Calculated properties

Ca(H2PO4)2·H2O (P-1) / r2SCAN+rVV10 / electron effective mass 0.59 m_e
Gd2Pt3InGa4 (Cmc21) / DFT (r2SCAN) / electrons per atom (filled shells, Gd 5d) 2.2 / band centre from the Fermi level (filled shells, Gd 5d) -2.92 eV / electrons per atom (filled shells, Gd 4f) 7.1 / band centre from the Fermi level (filled shells, Gd 4f) -5.33 eV / electrons per atom (filled shells, Pt 5d) 8.9 / band centre from the Fermi level (filled shells, Pt 5d) -3.71 eV
ZrTi2NbN4 (P2/m) / DFT (r2SCAN) / interband ε2 (3 eV) 2.6 / interband ε2 (5 eV) 5.7
Zr3Ni4Bi4 (I-42m) / DFT (r2SCAN) / gap slope with pressure 12.7 meV/GPa / calculated gap slope with log volume -1.32 eV / calculated least direct gap slope with log volume -0.25 eV / hydrostatic bulk modulus 104 GPa
Gd3InN (Pm-3m) / DFT (r2SCAN) / plasma frequency 2.74 eV / rms Fermi velocity 4.61 ×10⁵ m/s / resistivity times mean free path 31.9 ×10⁻¹⁶ Ω m² / spin polarisation of current 84 %
Ti4CrC5 (R-3m) / r2SCAN + SOC / orbital moments (spins along c, Cr) -0.035 μB / orbital moments (spins along a, Cr) -0.017 μB
TiNbVZn (P4mm) / DFT (r2SCAN) / field gradient Vzz (Zn) -3.00 ×10²¹ V/m² / field gradient's asymmetry (Zn) 0.00 / quadrupole coupling size (Zn) 8.84 MHz / highest NQR line (Zn) 2.65 MHz
C10H8CdN2O4S (P-421m) / r2SCAN+rVV10 / electron density of states mass 8.7 m_e / effective density of conduction states at 300 K 6.4e+20 per cm³ / distance to the next conduction band 0.00 eV / hole mass 2.0 m_e / hole density of states mass 4.3 m_e / effective density of valence states at 300 K 2.2e+20 per cm³
YAu3Al7 (R-3c) / DFT (r2SCAN) / colour CIELAB (L*) 81 / colour CIELAB (a*) 0.00 / colour CIELAB (b*) 0.00 / colour CIELAB (C*) 0.00
C9H5ClCrO3 (P212121) / r2SCAN+rVV10 / field gradient Vzz (Cr) 3.48 ×10²¹ V/m² / field gradient's asymmetry (Cr) 0.03 / quadrupole coupling size (Cr) 12.6 MHz / highest NQR line (Cr) 6.32 MHz / field gradient Vzz (Cl) 36.8 ×10²¹ V/m² / field gradient's asymmetry (Cl) 0.12
Ba8PdGa2 (C2/m) / DFT (r2SCAN) / mean Bader charge (Ba) 0.78 e / mean Bader charge (Pd) -2.09 e / mean Bader charge (Ga) -2.08 e
C5H3NOS (P21/c) / hybrid DFT (HSE06) / calculated band gap 3.5 eV
Zn3(BO3)(PO4) (zinc borate phosphate) (P-6) / DFT (r2SCAN) / energy above hull 4 meV/atom / cohesive energy 4.94 eV/atom / density 4.35 g/cm³ [lab value: density = 4.34 g/cm³ (β, hexagonal, calculated from X-ray cell)]
K2BaCdAs2 (Pmc21) / r2SCAN+rVV10 / electrons per atom (filled shells, As 4s) 1.8 / band centre from the valence band top (filled shells, As 4s) -9.41 eV / electrons per atom (filled shells, As 4p) 4.8 / band centre from the valence band top (filled shells, As 4p) -1.17 eV
CsCuHgSe2 (Cmme) / r2SCAN+rVV10 / calculated band gap 1.5 eV
NaTl2RhF6 (Fm-3m) / DFT (r2SCAN) / electrons per atom (filled shells, F 2p) 5.6 / band centre from the valence band top (filled shells, F 2p) -4.10 eV